Computed values

formula; symmetry; system; expt.; functional; remark; result
NiHfN2; I41/amd; -; -; r2SCAN; "not the ground state; doubtful"; "ρ_calc 10.67 g/cm3; mean nearest-neighbour distance 2.106 Å; cell parameter a 4.413 Å; c-axis lattice parameter 8.478 Å; mean distance d_avg of the 6 nearest atoms from the Ni site 2.169 Å"
La₂SSeH₂; P3̄m1; -; -; r2SCAN; -; "ρ_calc 5.702 g/cm3; mean nearest-neighbour distance 2.598 Å; cell parameter a 4.090 Å; c-axis lattice parameter 7.858 Å; mean distance d_avg of the 3 nearest atoms from the La site 2.361 Å"
CsRbInBr₅; Pmmm; -; -; HSE06; -; "ρ_calc 3.655 g/cm3; mean nearest-neighbour distance 2.969 Å; cell parameter a 5.487 Å; b-axis length 7.699 Å; c-axis lattice parameter 7.879 Å; average distance from Cs to its 10 nearest neighbors 3.924 Å"
CdAlBiS; R3m; -; -; r2SCAN; -; "ρ_calc 5.513 g/cm3; mean nearest-neighbour distance 2.482 Å; cell parameter a 4.360 Å; c-axis lattice parameter 20.89 Å; mean distance d_avg of the 4 nearest atoms from the Bi site 2.733 Å"
HfMo₂VC₄; P4/mmm; -; -; r2SCAN; -; "ρ_calc 9.264 g/cm3; mean nearest-neighbour distance 2.190 Å; cell parameter a 4.382 Å; c-axis lattice parameter 4.381 Å; mean distance d_avg of the 6 nearest atoms from the Mo site 2.191 Å"
ordered GaAlTe₂.₅Se₀.₅; P1; -; -; HSE06; -; "ρ_calc 4.783 g/cm3; mean nearest-neighbour distance 2.529 Å; cell parameter a 7.240 Å; b-axis length 7.262 Å; c-axis lattice parameter 7.991 Å; average distance from Se to its 2 nearest neighbors 2.348 Å"
Ba3MgO; Pm-3m; +2% biaxial strain in the (001) plane; -; r2SCAN; -; "ρ_calc 4.231 g/cm3; mean nearest-neighbour distance 3.021 Å; shortest Ba–neighbor distance in the first coordination shell 2.726 Å; longest Ba–neighbour distance in the first coordination sphere 2.853 Å; out-of-plane strain normal to (001) -2.522 %"
Sn6SSe4Te; P3m1; -; -; PBEsol; -; "ρ_calc 6.192 g/cm3; mean nearest-neighbour distance 2.961 Å; cell parameter a 4.221 Å; c-axis lattice parameter 20.64 Å; average distance from the Sn site to its first coordination shell 2.971 Å"
Co₃Al₂; R3̄m; -; -; r2SCAN; -; "ρ_calc 5.970 g/cm3; mean nearest-neighbour distance 2.463 Å; cell parameter a 4.942 Å; c-axis lattice parameter 18.21 Å; average distance from the Al site to its first coordination shell 2.506 Å"
Be3ZnS3Te; R3m; -; -; HSE06; -; "ρ_calc 3.737 g/cm3; mean nearest-neighbour distance 2.202 Å; cell parameter a 7.362 Å; c-axis lattice parameter 8.979 Å; mean distance d_avg of the 4 nearest atoms from the Be site 2.217 Å"
CsO3; P21; -; -; r2SCAN; -; "ρ_calc 3.807 g/cm3; mean nearest-neighbour distance 1.778 Å; cell parameter a 4.450 Å; b-axis length 5.760 Å; c-axis lattice parameter 6.232 Å; β (conventional cell) 98.86 °"
Ti₄PtCu; P4/mmm; -; -; r2SCAN; -; "ρ_calc 7.972 g/cm3; mean nearest-neighbour distance 2.703 Å; cell parameter a 3.072 Å; c-axis lattice parameter 9.933 Å; mean distance d_avg of the 12 nearest atoms from the Cu site 2.817 Å"
ordered TaMo₀.₅W₀.₅N₂; Amm2; -; -; r2SCAN; -; "ρ_calc 13.86 g/cm3; mean nearest-neighbour distance 2.194 Å; cell parameter a 2.869 Å; b-axis length 5.805 Å; c-axis lattice parameter 10.04 Å; average distance from Mo to its 6 nearest neighbors 2.223 Å"
CsTaOBrF₃; P1; -; -; rVV10; -; "ρ_calc 4.983 g/cm3; mean nearest-neighbour distance 2.156 Å; cell parameter a 3.969 Å; b-axis length 6.261 Å; c-axis lattice parameter 7.153 Å; average distance from the F site to its first coordination shell 1.957 Å"
SrLa₂SnO₆; R3; -; -; r2SCAN; -; "ρ_calc 6.126 g/cm3; mean nearest-neighbour distance 2.179 Å; cell parameter a 6.011 Å; c-axis lattice parameter 15.08 Å; mean distance d_avg of the 6 nearest atoms from the Sr site 2.467 Å"
SrNiZnGe₂; I4mm; -; -; r2SCAN; -; "ρ_calc 6.253 g/cm3; mean nearest-neighbour distance 2.557 Å; cell parameter a 4.334 Å; c-axis lattice parameter 10.10 Å; mean distance d_avg of the 5 nearest atoms from the Zn site 2.655 Å"
SrYAl₄; F4̄3m; (110) biaxial strain, ε = -1%; -; r2SCAN; -; "ρ_calc 3.693 g/cm3; mean nearest-neighbour distance 2.974 Å; shortest Al–neighbor distance in the first coordination shell 2.809 Å; longest Al–neighbour distance in the first coordination sphere 2.867 Å; out-of-plane strain normal to (110) 0.544 %"
CdSnGe₂P₄; I4̄; -; -; r2SCAN; -; "ρ_calc 4.509 g/cm3; mean nearest-neighbour distance 2.428 Å; cell parameter a 6.127 Å; c-axis lattice parameter 9.815 Å; mean distance d_avg of the 4 nearest atoms from the Sn site 2.621 Å"
KNaCdTe₂; I4̄m2; -; -; HSE06; -; "ρ_calc 4.158 g/cm3; mean nearest-neighbour distance 3.150 Å; cell parameter a 4.724 Å; c-axis lattice parameter 15.38 Å; mean distance d_avg of the 8 nearest atoms from the Cd site 3.148 Å"
Cd4HgTe5; Imm2; -; -; r2SCAN; -; "ρ_calc 6.060 g/cm3; mean nearest-neighbour distance 2.839 Å; cell parameter a 4.643 Å; b-axis length 23.19 Å; c-axis lattice parameter 6.556 Å; mean distance d_avg of the 4 nearest atoms from the Hg site 2.847 Å"
zinc silicon phosphide (ZnSiP₂); P4̄m2; -; ZnSiP2 (I-42d): density 3.39 g/cm³ (X-ray); r2SCAN; -; "ρ_calc 3.429 g/cm3; mean nearest-neighbour distance 2.291 Å; cell parameter a 3.718 Å; c-axis lattice parameter 5.445 Å; mean distance d_avg of the 4 nearest atoms from the Si site 2.278 Å"
ordered Ta₀.₅Nb₁.₅V₃Al; R3m; -; -; r2SCAN; -; "ρ_calc 7.470 g/cm3; mean nearest-neighbour distance 2.620 Å; cell parameter a 4.908 Å; c-axis lattice parameter 26.19 Å; average distance from Nb to its 16 nearest neighbors 2.999 Å; average distance from Ta to its 16 nearest neighbors 2.994 Å"
SrLaAg₂Pb₂; P3̄m1; -; -; r2SCAN; -; "ρ_calc 8.268 g/cm3; mean nearest-neighbour distance 3.064 Å; cell parameter a 4.943 Å; c-axis lattice parameter 8.131 Å; mean distance d_avg of the 3 nearest atoms from the Pb site 2.855 Å"
NaLaBi₂O₆; R3; -; -; r2SCAN; -; "ρ_calc 7.280 g/cm3; mean nearest-neighbour distance 2.203 Å; cell parameter a 5.948 Å; c-axis lattice parameter 15.09 Å; mean distance d_avg of the 6 nearest atoms from the La site 2.481 Å"
cubic calcium metasilicate perovskite; -; +2% axial strain in the [001] direction; unstrained CaSiO3 (perovskite, Pm-3m): density 4.23 g/cm³ (298 K); r2SCAN; -; "ρ_calc 4.202 g/cm3; mean nearest-neighbour distance 1.931 Å; shortest Ca–neighbor distance in the first coordination shell 2.510 Å; longest Ca–neighbour distance in the first coordination sphere 2.543 Å; mean transverse strain ε_trans -0.582 %"
ordered Mg₀.₅Cd₀.₂₅Zn₀.₂₅Se; I4̄2m; -; -; r2SCAN; -; "ρ_calc 4.340 g/cm3; mean nearest-neighbour distance 2.515 Å; cell parameter a 5.942 Å; c-axis lattice parameter 11.76 Å; mean distance d_avg of the 4 nearest atoms from the Se site 2.565 Å"
Ga₃In₂N₄Sb; Imm2; -; -; r2SCAN; -; "ρ_calc 6.032 g/cm3; mean nearest-neighbour distance 2.074 Å; cell parameter a 3.236 Å; b-axis length 3.305 Å; c-axis lattice parameter 31.74 Å; mean distance d_avg of the 4 nearest atoms from the N site 2.033 Å"
half-Heusler MgPtSb; F4̄3m; (110) biaxial strain, ε = -0.5%; -; r2SCAN; -; "ρ_calc 9.139 g/cm3; mean nearest-neighbour distance 2.716 Å; shortest Sb–neighbor distance in the first coordination shell 2.716 Å; longest Sb–neighbour distance in the first coordination sphere 2.724 Å; out-of-plane strain normal to (110) 0.478 %"
BeSe₂; C2/m; -; -; PBEsol; -; "ρ_calc 4.998 g/cm3; mean nearest-neighbour distance 2.395 Å; cell parameter a 6.195 Å; b-axis length 3.739 Å; c-axis lattice parameter 5.214 Å; β (conventional cell) 113.3 °"
ordered Sb₀.₅As₁.₅Ga₀.₅Al₀.₅; C222₁; -; -; r2SCAN; -; "ρ_calc 4.851 g/cm3; mean nearest-neighbour distance 2.525 Å; cell parameter a 5.490 Å; b-axis length 18.22 Å; c-axis lattice parameter 6.067 Å; mean distance d_avg of the 4 nearest atoms from the Sb site 2.748 Å"
Nb₂CuSi₂; Immm; -; -; r2SCAN; -; "ρ_calc 6.996 g/cm3; mean nearest-neighbour distance 2.454 Å; cell parameter a 3.692 Å; b-axis length 5.153 Å; c-axis lattice parameter 7.624 Å; mean distance d_avg of the 4 nearest atoms from the Cu site 2.307 Å"
ordered Mg₀.₅Cd₀.₂₅Zn₀.₂₅Te; P3m1; -; -; r2SCAN; -; "ρ_calc 4.653 g/cm3; mean nearest-neighbour distance 2.749 Å; cell parameter a 4.517 Å; c-axis lattice parameter 14.88 Å; mean distance d_avg of the 4 nearest atoms from the Te site 2.775 Å"